{"formula": "hexagonal W3IrC2", "sg": "P-6m2", "xc": "r2SCAN", "modulus of elasticity in shear [GPa]": 234, "E-modulus [GPa]": 581}
{"formula": "monoclinic CaSmNiFeO6", "sg": "P2_1", "xc": "r2SCAN+U", "bulk modulus B [GPa]": 168}
{"formula": "triclinic SrCu2Sn2Bi4", "sg": "P1", "xc": "r2SCAN", "crystal density [g/cm^3]": 7.95, "decomposition energy ΔEd (compound minus competing phases) [meV per atom]": 35, "cohesive energy (E_coh) [eV atom⁻¹]": 3.00, "total DOS at the Fermi energy [per eV per atom]": 0.19}
{"formula": "monoclinic PbTa2S7", "sg": "P2_1/m", "xc": "r2SCAN+rVV10", "volume [A^3/atom]": 21.6}
{"formula": "orthorhombic HgBe4Se5", "sg": "Pna2_1", "xc": "r2SCAN+rVV10", "volume [A^3/atom]": 18.9}
{"formula": "trigonal Li3LaAs2", "sg": "P-3m1", "xc": "HSE06", "calculated lowest direct bandgap [eV]": 1.36}
{"formula": "triclinic MoSe4", "sg": "P1", "xc": "r2SCAN+rVV10", "volume [A^3/atom]": 24.0}
{"formula": "tetragonal Co3PdAs2", "sg": "P4mm", "xc": "r2SCAN", "volume [A^3/atom]": 13.2}
{"formula": "hexagonal Ta2MoFe6", "sg": "P-6m2", "xc": "r2SCAN", "volume [A^3/atom]": 13.3}
{"formula": "orthorhombic YNiNbO5", "sg": "Imm2", "xc": "r2SCAN+U", "magnetic moment [μ_B/atom]": 0.00}
{"formula": "monoclinic Rh2SiSe5", "sg": "P2/m", "xc": "r2SCAN+rVV10", "volume [A^3/atom]": 20.9}
{"formula": "monoclinic Li7Mn20O40", "sg": "Cm", "xc": "r2SCANh", "formation energy [eV atom⁻¹]": -2.04}
{"formula": "monoclinic Ta5B3", "sg": "P2/m", "xc": "r2SCAN", "volume [A^3/atom]": 13.1}
{"formula": "tetragonal Ca3Ni4B4N3", "sg": "I4/mmm", "xc": "r2SCAN+DMFT at 600 K with a fixed double counting, paramagnetic", "PM-state E_gap (DMFT) [eV]": 0.0, "mass enhancement m*/m from DFT+DMFT": 1.11, "DMFT Sommerfeld coefficient Cel/T per formula unit [mJ/(mol K²)]": 12.7, "largest single-axis instantaneous local moment from dynamical mean-field theory [μ_B]": 1.00, "maximum persistent local magnetic moment along one axis in the paramagnetic state (DMFT) [μ_B]": 0.03}
{"formula": "monoclinic LiAl(SeO4)2", "sg": "C2/m", "case": "(112)-oriented surface", "xc": "r2SCAN", "surface energy σ [J m⁻²]": 0.38}
{"formula": "ZnAl3O5", "sg": "P63mc", "xc": "r2SCAN", "calculated VBM–CBM gap [eV]": 0.00}